DFT results

Task: estimate the r2SCAN+D3(BJ) result for bismuth disulfide (BiS2) in C2/m (+0.8% uniaxial strain along [001]).
Answer: longest distance from Bi to its first shell of neighbours 3.422 Å and mean transverse strain -0.110 %